At the DFT (r2SCAN) level, a free-standing 1.05 nm thick (110) film of cubic RuAl in Pm-3m, no. 221 (5 atomic layers thick, top surface covered by an ordered fluorine overlayer at 7.9 atoms nm⁻², T = 300 K, current ∥ [1-10]) (remark: not checked against measurements; magnetic here, unlike the bulk, perhaps spuriously; functionals differ widely on its moments) shows a width-normalized ballistic conductance of 10.0 G₀/nm, a conductance per unit cross-section in the ballistic limit of 0.736 ×10¹⁵ S/m², a ratio of ballistic conductance per cross-sectional area to that of the bulk of 0.541, a conductivity normalised by its bulk value at the same constant τ of 0.357, a majority-spin ballistic conductance fraction G_maj/(G_maj + G_min) of 41 % and a ballistic conductance normalized to the clean-film value in the same crystallographic direction of 0.804.